[r2SCAN+rVV10] amorphous SiO2 with 4.1 OH per nm², tetrakis(dimethylamido)hafnium adsorbed on a full inhibitor layer of tris(dimethylamino)(methyl)silane (bound by SiMe(NMe2)3 + H* → SiC5H15N2* + C2H7N; 1.4 per nm²), 1.45 nm² cell (remark: not checked against measurements; one patch of a glass that a learned potential made; the slab has a lower form): E_ads of the molecule (negative = bound) = -0.95 eV